At the AM05 level, rhombohedral BiAlO3 (R3c) shows a one-third of the trace of the high-frequency dielectric tensor of 5.947, a direction-averaged n(0) of 2.439 and a birefringence (ne − no) of -0.079.